Calculated properties

1. Nb<sub>4</sub>W<sub>2</sub>SiGe<sub>3</sub> (space group No. 38): revTPSS density of states N(E) averaged over approximately E<sub>F</sub> ± 0.4 eV 0.612 states/eV per atom
2. ZrTiCu<sub>2</sub>Si<sub>4</sub> (space group No. 99), neutral antisite Cu on the Zr sublattice (Cu<sub>Zr</sub>), periodic cell with 32 atoms: r2SCAN+rVV10+SOC density of states N(E) averaged over approximately E<sub>F</sub> ± 0.4 eV 0.346 states/eV per atom